Simulation summary

Task: estimate the r2SCAN meta-GGA result for Sr2OCl2 [Cmmm, orthorhombic].
Answer: conduction-band effective mass 0.62 m_0

Task: estimate the GLLB-SC result for a 2D sheet of GeP (-2.4% biaxial strain in its plane) (remark: doubtful).
Answer: conduction-band effective mass 0.90 m_0

Q: What does rVV10 give for AlB2N2P [Cm]?
A: The conduction-band effective mass is 0.48 m_0.

Q: What does DFT (PBEsol) give for BiScO3 [Pnma, orthorhombic] (+3% uniaxial strain along [100], other dimensions held)?
A: The conduction-band effective mass is 0.55 m_0.

Q: What does SCAN give for CaCO3 [Pnma, orthorhombic]?
A: The conduction-band effective mass is 1.30 m_0.

Task: estimate the DFT (PBE) result for ordered Ba0.5Ca0.5ZrO3 [Fm-3m, cubic].
Answer: conduction-band effective mass 0.51 m_0

Task: estimate the vdW-DF-cx result for Cs2Au4CdS4 [Ibam].
Answer: conduction-band effective mass 0.35 m_0

Task: estimate the DFT (PBE) result for Ga5P2As3 [R3m].
Answer: conduction-band effective mass 0.05 m_0

Task: estimate the DFT (PBE) result for Ag6SiMoO8 [R3].
Answer: conduction-band effective mass 0.59 m_0

Task: estimate the DFT (PBEsol) result for CuSbS2 [Pnma].
Answer: conduction-band effective mass 0.60 m_0

Q: What does DFT (PBE) give for ordered MgSn0.5Si0.5O3 [Cm, monoclinic]?
A: The conduction-band effective mass is 0.33 m_0.

Task: estimate the DFT-LDA result for GeSb2O6 [P-31m, trigonal].
Answer: conduction-band effective mass 0.48 m_0

Q: What does DFT-LDA give for CdGe2I6 [P-3m1]?
A: The conduction-band effective mass is 0.55 m_0.

Q: What does mBJ give for Ga2Al5As7 [C2] (C2 order with 48% unlike pairs) (remark: doubtful)?
A: The conduction-band effective mass is 0.39 m_0.

Q: What does RPBE give for Bi2LuAlO6 [R3, rhombohedral]?
A: The conduction-band effective mass is 1.14 m_0.

Task: estimate the r2SCAN+D3(BJ) result for ZrSnSSe3 [P3m1, trigonal] (-1.2% biaxial strain in the (0001) plane).
Answer: conduction-band effective mass 0.43 m_0